{"formula": "C4H8N3O4As", "sg": "P1", "xc": "LDA", "remark": "doubtful", "effective mass of electrons [mₑ]": 5.27}
{"formula": "MgAu2SiS4", "sg": "I-42m", "xc": "r²SCAN", "effective mass of electrons [mₑ]": 0.17}
{"formula": "C4F6", "sg": "R-3m", "case": "at 3 GPa", "xc": "LDA", "remark": "doubtful", "effective mass of electrons [mₑ]": 4.06}
{"formula": "BeAs2", "sg": "C2/c", "case": "at 4 GPa", "xc": "TM", "remark": "doubtful", "effective mass of electrons [mₑ]": 0.38}
{"formula": "Li8SnGeO8", "sg": "Amm2", "case": "sheared by +4.5% between the [010] and [001] axes", "xc": "r²SCAN", "effective mass of electrons [mₑ]": 0.61}
{"formula": "Sc2Hg3Sb4", "sg": "P-43m", "case": "ε = +3.6% along [110], all other strain components zero", "xc": "PBEsol", "remark": "doubtful: the gap is so narrow that the bands may be inverted", "effective mass of electrons [mₑ]": 0.09}
{"formula": "ordered WS1.5Te0.5", "case": "two-dimensional (2D) nanosheet", "xc": "LDA (VWN)", "effective mass of electrons [mₑ]": 0.40}
{"formula": "BrI", "sg": "Cmcm", "case": "biaxial ε_∥ = -2%, (001) plane", "xc": "HSE06+D3", "effective mass of electrons [mₑ]": 0.75}